DFT results

fluorinated α-Al2O3(0001), with 15.3 bridging F per nm², surface Al atom (bonded to 2 F and 3 O, and to O of the adsorbate; 0.8 Å below the adsorbate-free surface's top heavy atom; one of 2 alike) beside reacted atomic O (turned into FO (with F from the slab, on Al)), coverage 0.73 per nm² by r2SCAN ΔSCF on r2SCAN+rVV10 geometries (remark: its lab check passed, but had no case like this; other products may be lower) → Al 2p3/2 relative binding energy (substrate line set to zero) 0.18 eV, initial-state contribution to the substrate-referenced aluminum 2p3/2 binding-energy shift -0.14 eV, Al 2p3/2 final-state shift vs. the substrate line 0.32 eV
amorphous indium gallium zinc oxide with an atomic ratio of In:Ga:Zn = 1:4:1, Ga atom (bonded to 4 O at 1.82 to 1.93 Å), defect-free, quenched sample 1 by r2SCAN with semicore states (remark: such values missed their lab check; a learned potential made the glass) → ⁷¹Ga quadrupole coupling constant (C_Q) 11.2 MHz
NbAs in I4$_1$md, [100](010) slip, between atomic planes 1.73 Å apart by PBEsol on r2SCAN geometries (remark: not checked against measurements) → unstable stacking fault energy γ$_{usf}$ with in-plane relaxation also allowed 2129 mJ/m²
amorphous phase of InGaZnO$_4$ (3 K/ps quench), metal atom (of those within 4 Å) whose 1s level changes most at interstitial H (charge +1) by HSE06 on r2SCAN geometries (remark: such values missed their lab check, which had only other elements; a learned potential made the glass; some sites include a lasting rearrangement of the glass) → mean abs(C_Q) of ¹¹⁵In over 15 sites where the atom is In 261 MHz, smallest ¹¹⁵In NMR quadrupolar coupling magnitude C_Q among 15 sites where the atom in question is indium 147 MHz, max. absolute ¹¹⁵In QCC (C_Q, 15 In sites) 379 MHz, 1σ scatter of absolute ¹¹⁵In C_Q values over 15 sites occupied by In 66 MHz, mean magnitude of the ¹¹⁵In quadrupolar coupling constant C_Q over the 7 sites coordinated by 5 O 289 MHz, mean magnitude of the ¹¹⁵In quadrupolar coupling constant C_Q over the 8 sites coordinated by 6 O 235 MHz
In-doped polar orthorhombic Hf$_{0.5}$Zr$_{0.5}$O$_2$ (Pca2₁) with In on 18.8% of cation sites and charge-compensating vacancies on 4.69% of O sites, stress-free, one quasi-random Hf13Zr13In6O61 cell, uniform polarization reversal with the polar and spacer layers swapping roles by r2SCAN+rVV10 (remark: the polar phase is strongly distorted; a more distorted form of the stress-free polar phase is lower) → volume per cation site (TS) 34.05 Å3, computed band gap (at the transition state) 3.55 eV
INT2 on the aqueous-phase pathway for Si–N bond breaking by HF in the SiF3-NHSi(OH)3 cluster model of silicon nitride, 3 further explicit waters, etchant at 1 mol/L, associative path; at this point: adduct by ωB97M-V/SMD//B3LYP-D4 → Wiberg bond index of the Si–N bond to the leaving group 0.47, IAO partial charge of the central Si 2.07 e, IAO partial charge of the leaving nitrogen atom -0.98 e
Nb$_7$Ru$_6$B$_8$ in P6/m, r2SCAN structure by PBEsol → areal ballistic conductance for transport normal to the (0001) plane 0.491 ×10¹⁵ S/m², areal ballistic conductance for transport normal to the (10$\bar{1}$0) plane 0.227 ×10¹⁵ S/m², areal ballistic conductance for transport normal to the (11$\bar{2}$0) plane 0.225 ×10¹⁵ S/m², areal ballistic conductance for transport normal to the (10$\bar{1}$1) plane 0.469 ×10¹⁵ S/m²
bare Co(0001) surface, ordered monolayer of the amine C4H11N (R-NH2 → RNH2*, R = butyl), 5.44 molecules per nm², 2 per cell by optB88-vdW on rev-vdW-DF2 geometries (remark: not checked against measurements; uncertain by about 0.2 μB) → adsorption-induced change in the spin magnetic moment of the ferromagnetic slab -0.2 μB per molecule